Computed values

Compound  Space group  System  Method  WF [eV]
Sc<sub>4</sub>SbTe<sub>3</sub> (1 0 0)  I4/mmm, tetragonal  -  r2SCAN meta-GGA  3.2
V<sub>6</sub>MnGa (0001)  R-3m, rhombohedral  -  r2SCAN meta-GGA  4.4
C15 LaMg2  Fd-3m  (331) surface  r2SCAN meta-GGA  3.1
YTi<sub>4</sub>N<sub>5</sub> (0 1 0)  Immm, orthorhombic  -  r2SCAN meta-GGA  2.5
WAlB MAB phase (1 7 0)  -  -  r2SCAN meta-GGA  4.4
Fe4CoAl5  P4/mmm  (110) surface  r2SCAN meta-GGA  4.6
Mo<sub>3</sub>Si<sub>4</sub> (1 1 2)  I4/mmm, tetragonal  -  r2SCAN meta-GGA  4.2
Cu4Te5Se  Pmmn  (100) surface  r2SCAN meta-GGA  5.1
Th<sub>2</sub>ZnGa<sub>3</sub> (1 1 0)  Fmmm, orthorhombic  -  r2SCAN+rVV10  3.8
CoIrBe<sub>2</sub> (1 1 1)  Fm-3m, cubic  -  r2SCAN meta-GGA  4.5
ScNi<sub>2</sub>In<sub>2</sub> (01-11)  P-3m1, trigonal  spin polarization neglected  r2SCAN meta-GGA  4.1
LiSnTe<sub>2</sub> (2 4 -1)  C2/c, monoclinic  -  r2SCAN+rVV10  4.8
SrLaPt (0 0 1)  Pnma, orthorhombic  -  r2SCAN+rVV10  2.5
Fe<sub>3</sub>Ni<sub>4</sub> (1 1 0)  I4/mmm, tetragonal  -  r2SCAN meta-GGA  4.9
Cu3Au-type MgPt<sub>3</sub> (1 1 0)  -  -  r2SCAN meta-GGA  4.7
ZrTiIr (0 1 3)  Pnma, orthorhombic  -  r2SCAN meta-GGA  3.9
(010) Sr2AuN surface  Cmcm  -  r2SCAN meta-GGA  3.7
hexagonal MnNiGa (10-12)  P6<sub>3</sub>/mmc, hexagonal  -  r2SCAN meta-GGA  4.5
Cu<sub>2</sub>SeBr (1 0 0)  I-42d, tetragonal  -  r2SCAN+rVV10  5.8
Lu<sub>3</sub>Tl (30-31)  P6<sub>3</sub>/mmc, hexagonal  -  r2SCAN meta-GGA  3.6
Sc<sub>2</sub>PbP (10-14)  R-3m, rhombohedral  -  r2SCAN+rVV10  3.8
YZrSb  I4/mmm  (001) surface  r2SCAN meta-GGA  2.4
V3C2  Cmcm  (130) surface  r2SCAN+rVV10  4.3
PdSnSe<sub>2</sub> (0 1 0)  Pmn2<sub>1</sub>, orthorhombic  -  RPBE  4.9